ordered Hf0.5Zr0.5O2 (space group Pc, No. 7), Al–Ta defect pair (AlHf–TaHf), polar orthorhombic phase, Hf and Zr in alternate (001) planes, charge -1, spin 1/2, about C1 symmetry, nucleus: Ta with 7 O at 1.97 to 2.34 Å, part of the defect and with the most spin by PBEsol on HSE06 geometries (remark: transition-metal guests' couplings missed their lab check; much of the isotropic part may be the PAW potential's error; the PAW potential made test molecules' isotropic parts too large; the orbital term is left out, and may be large; the isotropic part lacks core polarization) → isotropic ¹⁸¹Ta hyperfine coupling a -241 MHz
baddeleyite (ZrO2), Al–Ta defect pair (AlZr–TaZr), charge +1, spin 1/2, about C1 symmetry, nucleus: Ta with 7 O at 1.95 to 2.26 Å, part of the defect, 4.04 Å from the atom with the most spin by DD-PBE0 on HSE06 geometries (remark: transition-metal guests' couplings missed their lab check; a lower, rearranged state exists; the PAW potential made test molecules' isotropic parts too large; the isotropic part lacks core polarization) → isotropic ¹⁸¹Ta hyperfine coupling a 0.86 MHz
orthorhombic Hf1 O2 (space group Pca2_1, No. 29), Ta–Zr defect pair (TaHf–ZrHf), charge -1, spin 1, about C1 symmetry, nucleus: Ta with 7 O at 2.12 to 2.30 Å, part of the defect and with the most spin by DD-PBE0 on HSE06 geometries (remark: transition-metal guests' couplings missed their lab check; much of the isotropic part may be the PAW potential's error; the PAW potential made test molecules' isotropic parts too large; the electron may be partly the host's own; the orbital term is left out, and may be large; the isotropic part lacks core polarization) → isotropic ¹⁸¹Ta hyperfine coupling a -505 MHz
zinc-blende GaP (space group F-43m), Ta on Ga's site, charge 0, spin 1, about Td symmetry, nucleus: Ta with 4 P at 2.42 to 2.43 Å, part of the defect and with the most spin by PBEsol on HSE06 geometries (remark: transition-metal guests' couplings missed their lab check; much of the isotropic part may be the PAW potential's error; the PAW potential made test molecules' isotropic parts too large; the orbital term is left out, and may be large; the isotropic part lacks core polarization) → isotropic ¹⁸¹Ta hyperfine coupling a -77.6 MHz